Q: What does ωB97X-D3(BJ) give for gaseous SnF4(NMe3)⁺ (doublet, in loosely held pieces, cation of: tetrafluoro(trimethylamine)tin)?
A: The minimum internuclear distance r_min(Sn–F) is 1.866 Å and the Sn–N distance is 4.249 Å.

Task: estimate the ωB97X-D3(BJ) result for gaseous SnF4(PMe3)⁺ (doublet, cation of: tetrafluoro(trimethylphosphine)tin).
Answer: shortest distance from the central tin atom to a ligand fluorine atom 1.860 Å, largest Sn–F separation between centre and ligand 1.889 Å, Sn–P distance 3.316 Å, θ_min(F–Sn–F) 104 °, max. bond angle F-Sn-F 114 ° and smallest angle between Sn–F and Sn–P bonds at the same Sn atom 66 °